Cu(111) (clean surface), surface Cu atom (bonded to 9 Cu, and to Si of the adsorbate; level with the adsorbate-free surface's top heavy atom; Cu-Cu 2.50 to 2.59 Å, Cu-adsorbate Si 2.57 Å) beside reacted SiH3(NiPr2) (split into C6H16NSi (on Cu) and H (on Cu)), surface coverage 1.14 nm⁻² / r²SCAN ΔSCF on r²SCAN+rVV10 geometries (remark: its lab check passed, but had no case like this; other products may be lower) / Cu 2p3/2 core-level binding energy (CLBE, Fermi-level reference, aligned to one measured peak): 932.74 eV / binding energy offset of the copper 2p3/2 photoemission peak from the substrate's own peak: -0.06 eV / Cu 2p3/2 core-level shift excluding final-state screening, relative to the same line of the substrate: -0.14 eV / final-state component of the Cu 2p3/2 CLS (referenced to the substrate line): 0.08 eV
β-Si3N4(0001) surface with 6.0 NH2 and 6.0 NH groups per nm², Ti atom (bonded to 4 Br, and to N of the surface) of intact adsorbed TiBr4, surface coverage 0.67 nm⁻² / r²SCAN ΔSCF on r²SCAN+rVV10 geometries (remark: its lab check passed, but had no case like this; its calibration, in a metal, may not carry over; less sure, as electrons probably drifted into a level that the hole pulls down; less sure for a transition metal in a compound) / Ti 2p3/2 XPS peak position on a binding-energy scale zeroed at the adsorbate-free surface's vacuum level and calibrated with one measured line: 461.27 eV
gaseous NHF, name: fluorohydridonitrogen / B2GP-PLYP-D3(BJ)//ωB97X-D3(BJ) (remark: not checked against measurements; a ground state's spin is unsure) / AIE: 11.80 eV
reaction 3 CoSi(s) + CoH(PF3)4(g) → 4 CoP(s) + 3 SiF4(g) + 1/2 H2(g) / r²SCAN+rVV10//rev-vdW-DF2 (remark: this method missed its lab check, putting depositions too far uphill) / ΔE_elec of reaction: -9.38 eV / Gibbs reaction energy at 200 °C, all gases at 1 bar each: -11.08 eV / Gibbs reaction energy at 300 °C, all gases at 1 bar each: -11.40 eV / Gibbs reaction energy at 400 °C, all gases at 1 bar each: -11.71 eV
monoclinic Ga2O3, B on the Ga site, 4i lattice site, nearest-neighbour shell of 4 O atoms, mean separation 1.85 Å / DD-RSH-CAM / spectral width of the emission at T = 300 K (e⁻ capture, initial q = +1): 0.88 eV
CH2CN adsorbed on the Si-terminated CoSi2(111) surface / r²SCAN+rVV10//rev-vdW-DF2 (remark: the same calculation in rev-vdW-DF2 missed its lab check) / E_form (ref. CH4(g), NH3(g), H2(g)): 3.20 eV
W(110) (clean surface), surface W atom (bonded to 10 W, and to N of the adsorbate; 0.2 Å above the adsorbate-free surface's top heavy atom; one of 3 alike) beside intact adsorbed HfCp(NMe2)3, surface coverage 0.88 nm⁻² / PBEsol ΔSCF on r²SCAN+rVV10 geometries (remark: its lab check passed, but had no case like this) / W 4f7/2 core-level binding energy (CLBE, Fermi-level reference, aligned to one measured peak): 31.31 eV / binding energy offset of the tungsten 4f7/2 photoemission peak from the substrate's own peak: -0.08 eV
reaction SiF3-SiH3 + HF2⁻ (Si-Si cleavage, aqueous, Si cluster model), microsolvated by 3 extra waters, 1 mol/L etchant, associative route / r²SCAN-D4/SMD//B3LYP-D4 (remark: this method missed its lab check) / ΔG of the reactant complex vs. separated reactants (25 °C): 14.6 kJ/mol / relative Gibbs energy of intermediate 1 (adduct, 25 °C, separated reactants = 0): -19.0 kJ/mol / free energy of the second transition state (Si–F bond formation and hydrogen transfer) with respect to the isolated reactants at 25 °C: -2.6 kJ/mol / G_rel of intermediate 2 (adduct, 25 °C, reference: reactants at infinite separation): -14.9 kJ/mol / Gibbs energy of the third transition state relative to the separated reactants (Si-Si breaks and H transfer, 25 °C): 33.2 kJ/mol / relative free energy of the product complex (PC) at 25 °C, with the sum of the isolated reactants set to zero: -155.3 kJ/mol
Al3Sc in Pm-3m, unsupported nanowire of diameter 1.3 nm with its axis along [100], made, 32 atoms per unit cell, composition Al24Sc8, T = 300 K, transport along the wire axis / r²SCAN (remark: not checked against measurements) / G_ball: 5.80 G₀ / specific ballistic conductance G_b/A: 0.336 ×10¹⁵ S/m² / bulk-normalized ballistic conductance per area: 0.579 / σ/σ_bulk (same constant τ): 0.282
the gas-phase oxidative addition Ir(CH2CHCH2)(CO)2 + NH3 → IrH(CH2CHCH2)(NH2)(CO)2 / ωB97M-V//ωB97X-D3(BJ) (remark: this method missed its lab check on activation energies) / enthalpy of the singlet transition state relative to the separated reactants at 298 K: 136.7 kJ/mol
ferroelectric LiNbO3 in R3c, Mo on the Li site / HSE06 / d_min(Mo–O), q = +2: 2.09 Å / displacement of Mo from the lattice site in charge state +2: 0.16 Å / d_min(Mo–O), q = +1: 2.10 Å / displacement of Mo from the lattice site in charge state +1: 0.34 Å / d_min(Mo–O), q = -1: 2.13 Å / displacement of Mo from the lattice site in charge state -1: 0.41 Å
gas-phase ion-pair formation e⁻ + nPr → C3H6⁺ + H⁻ + e⁻, parent molecule: propyl radical / PBE0-D3(BJ)//ωB97X-D3(BJ) (remark: not checked against measurements) / thermochemical threshold at 0 K: 10.28 eV
single gas-phase pair of neutral V and Ru atoms, lowest electronic state located, positive if the negative end points away from Ru / scalar-relativistic r²SCAN / dipole moment μ at an interatomic distance of 0.6 Å: -1.36 D / dipole moment μ at an interatomic distance of 0.7 Å: -2.04 D / dipole moment μ at an interatomic distance of 0.8 Å: -1.87 D / dipole moment μ at an interatomic distance of 0.9 Å: -2.09 D / dipole moment μ at an interatomic distance of 1 Å: -2.22 D / dipole moment μ at an interatomic distance of 1.1 Å: -2.04 D
Ru in Fm-3m, Ru-site Pd at the (111) ISF / r²SCAN (VASP) (remark: this method missed its lab check) / change in fault energy per 1% of sites, estimated for a dilute random solid solution: 22.6 mJ/m²
interstitial C at the asymmetric 35.4° grain boundary (1 -4 1)/(-11 -4 5) (Σ27) in fcc Rh, site ranked 2 of 129 from the most stable by a learned potential, 1.09 solute atoms per nm² / PBEsol (remark: not checked against measurements) / E_seg relative to the most stable site in bulk Rh (negative if bound): -0.95 eV
cubic In2O3, Zn on the In site, charge 0, spin 1/2, on the In site with 6 O at a mean 2.19 Å, about C2 symmetry, nucleus: Zn with 6 O at 2.10 to 2.20 Å, part of the defect, 2.1 Å from the atom with the most spin / DD-PBE0 on HSE06 geometries (remark: a lower, rearranged state exists) / ⁶⁷Zn quadrupolar coupling constant C_Q: -6.04 MHz / local spin population from Voronoi analysis: 0.007 electrons